Calculated properties

* CaBe2Ge2-type YIr2Si2, neutral antisite iridium on the yttrium sublattice, 30-atom simulation cell, with respect to the elemental phases: PET-OMat-S (machine-learned potential) defect formation energy 4.4 eV
* Pt2BiSe3 (R-3m, no. 166), substitutional lead on the bismuth site, 1/4 substitution: DFT (LDA) (remark: doubtful: it includes the strain energy of another functional's geometry) ΔE_sub -0.3 eV
* ordered Hf0.75Zr0.25S0.5Se1.5 (Pm, no. 6), sheet, 1-layer-thick film: rVV10 cleavage energy 0.4 J/m2
* BeHgZnTe3 (Imm2), (010) surface, 8.5 Å film: DFT (r2SCAN) IP 5.2 eV
* Sr2MnTeO6 (I4/m, no. 87): optPBE-vdW (remark: not the ground state) net magnetization 0.5 μ_B/atom
* BaGaAl (P-6m2, no. 187), (11-20) slab, slab thickness = 17.7 Å: DFT (PBEsol) electronic density of states near the Fermi level (within about 0.2 eV) 0.743 states/eV per atom
* ordered Mg1.5Zn0.5GeO4 (R-3m, no. 166): mTASK calculated max. energy gap near EF 4.207 eV, calculated E_LUMO − E_HOMO 4.207 eV
* tetra-auricupride (AuCu), substitutional silver on the gold site, 25% Ag-doped: OFR2 electronic density of states near the Fermi level (within about 0.4 eV) 0.304 states/eV per atom
* SiBiTe3 (P-31m): mBJ directional harmonic mean hole mass ⟨1/mh*⟩⁻¹ 0.798 m_0
* NiAl8 (I4/mmm, no. 139), neutral antisite nickel on the aluminum sublattice (next to 11 Al and 1 Ni), 27-atom supercell: DFT (r2SCAN) electronic density of states near the Fermi level (within about 0.4 eV) 0.417 states/eV per atom
* Ta2NbMo5 (I4/mmm), Ti substituting for Nb, 1 in 4: DFT (PBEsol) ΔE_sub 0.0 eV
* stannite Ag2CdGeSe4 (I-42m), (100) surface, 5.9 Å film: DFT (r2SCAN) electron affinity 4.3 eV
* Ag2CuAsO4 (P1, no. 1), substitutional sulfur on the oxygen site (site 3 of 4), 1/16 substitution: hybrid DFT (HSE06) calculated max. energy gap near EF 0.959 eV, calculated E_LUMO − E_HOMO 0.959 eV
* gallium(II) sulfide (R-3m, no. 166), substitutional iron on the gallium site, 1/14 substitution: DFT (LDA) (remark: doubtful: the moment doesn't fit the electron count, so bands are partly filled on this k-mesh) net spin magnetic moment per cell 3.459 μ_B, largest atomic spin magnetic moment 2.813 μ_B
* Sr2ZnGa3Al4 (P-4m2, no. 115), neutral antisite gallium on the aluminum sublattice (site 1 of 3), 40-atom supercell: DFT (r2SCAN) average outward displacement of the defect's nearest neighbors 0.003 Å, largest host-atom relaxation distance 0.019 Å
* ordered Sr0.75Ca0.25F2 (I4/mmm, no. 139), substitutional bismuth on the calcium site, 1/4 substitution: B3PW91 (remark: doubtful: the run may have ended in a false, metastable or unconverged electronic or spin state) calculated max. energy gap near EF 6.247 eV, calculated E_LUMO − E_HOMO 0.000 eV
* RuSn2 (I4/mcm, no. 140), substitutional indium on the tin site, 1/16 substitution: r²SCAN+SOC electronic density of states near the Fermi level (within about 0.4 eV) 0.638 states/eV per atom
* YPdGa2 (Cmcm, no. 63): PET-MAD-S 1.6 (machine-learned potential) formation energy per atom -0.9 eV/atom
* Sc3Ir2Zn (P4/mmm), (101) surface, 6.1 Å film: DFT (LDA) workfunction 3.8 eV
* V2CdBr6 (C2/m), sheet, 1 layer: r²SCAN+D3(BJ) (remark: not the ground state) formation energy per atom -1.3 eV/atom
* InGa6As7 (I-4m2, no. 119), neutral vacancy on the arsenic sublattice (site 2 of 4), 28-atom simulation cell, with respect to the elemental phases: r²SCAN+SOC (remark: doubtful: it includes the strain energy of another functional's geometry) defect formation energy 3.4 eV
* Y5PdIn4 (P4/mmm, no. 123), (110) slab, slab thickness = 9.9 Å: DFT (LDA) (remark: doubtful: it includes the strain energy of another functional's geometry) E_surf 1.2 J/m2
* WMo2AlN4 (P3m1, no. 156), (11-20) slab, slab thickness = 7.4 Å: r²SCAN+SOC workfunction 3.8 eV
* orthorhombic CaVO3 (Pnma), Na substituting for V, 1 in 8: vdW-DF-cx electronic density of states near the Fermi level (within about 0.4 eV) 0.292 states/eV per atom
* Ni3InN (Pm-3m), Cd substituting for In, 1 in 8: PBEsol+DMFT largest long-lived d-shell local moment in the paramagnetic state 0.059 μ_B, max. instantaneous d moment 1.018 μ_B
* InCrGaF6 (C2, no. 5), neutral hydrogen at an interstitial site, 27-atom simulation cell, with respect to the elemental phases: DFT (r2SCAN) defect formation energy 0.4 eV
* PdAsO4 (I4_1md, no. 109), (110) slab, slab thickness = 6.9 Å: DFT (r2SCAN) E_surf 0.4 J/m2
* NaLi2AsO4 (Pmn21), Cl substituting for O (site 2 of 3), 1 in 16: r²SCAN+D3(BJ) net spin magnetic moment per cell 1 μ_B, largest atomic spin magnetic moment 0.165 μ_B
* Rb4Hg2O (C2/m, no. 12), (110) slab, slab thickness = 12.3 Å: DFT (r2SCAN) workfunction 1.8 eV
* LaPdZnGe2 (I-4m2, no. 119), neutral antisite zinc on the palladium sublattice, 25-atom simulation cell, with respect to the elemental phases: optPBE-vdW (remark: doubtful: it includes the strain energy of another functional's geometry) defect formation energy 1.1 eV
* CaCuO2 (P4/mmm, no. 123), substitutional fluorine on the oxygen site, 1/16 substitution: SevenNet-l3i5 (machine-learned potential) ΔE_sub -1.4 eV
* ordered Sc4Sn1.5Ge0.5N (Amm2, no. 38): hybrid DFT (HSE06) calculated bandgap 0.0 eV